InVSe3 (space group P21/m, #11)
functional: r2SCAN shifted to the HSE06 gap
computed onset above band gap: 0.11 eV
onset of direct absorption at 10 per μm: 1.76 eV
direct absorption at 589 nm: 19 per μm
efficiency of an ideal solar cell 0.5 μm thick by direct absorption: 25.1 %

YFeC2 (space group Amm2, #38)
functional: r2SCAN + SOC
magnetic anisotropy constant: 0.10 MJ/m³
magnetic anisotropy energy: 0.032 meV per magnetic atom